Simulation summary

At the r2SCAN+rVV10 level, the reaction O-H* + Hf(NMe2)4 → O-Hf(NMe2)3* + HNMe2 (Hf(NMe2)4 = tetrakis(dimethylamido)hafnium) at a full inhibitor layer of benzotriazole (bound by benzotriazole + OH* → C6H4N3* + H2O; 2.1 per nm²), less one molecule per cell, on amorphous SiO2 with 4.1 OH/nm² (lateral cell area: 1.45 nm²) (remark: not checked against measurements; one patch of a glass that a learned potential made; the reference layer relaxed to a lower form; the slab has a lower form) shows an apparent activation energy relative to the separated reactants of -0.58 eV, an activation barrier relative to the adsorbed state of 0.37 eV, an energy of the adsorbed products relative to the separated reactants of -2.37 eV and a ΔE_rxn (separated reactants → separated products) of -1.50 eV.